Calculated properties

tetragonal In₂AlP₃ [No. 119]; derived from HSE06 and from an estimate of the branch point (r2SCAN+rVV10); shifted height of the branch point above the conduction-band bottom -1.396 eV
rhombohedral CaGa₂Sb₂O₇ [No. 155]; derived from HSE06 and from an estimate of the branch point (r2SCAN); shifted height of the branch point above the conduction-band bottom -1.934 eV
monoclinic SrP₃ [No. 12]; derived from HSE06 and from an estimate of the branch point (r2SCAN+rVV10); shifted height of the branch point above the conduction-band bottom -0.918 eV
orthorhombic ZnSiN₂ [No. 33]; derived from HSE06 and from an estimate of the branch point (r2SCAN); shifted height of the branch point above the conduction-band bottom -1.940 eV
SrGa2As2O7 [R32]; derived from HSE06 and from an estimate of the branch point (r2SCAN); shifted height of the branch point above the conduction-band bottom -2.766 eV